Calculations on BaSrO$_4$ [I422] with r²SCAN yield a hole conductivity effective mass (directional harmonic mean) of 1.344 m₀.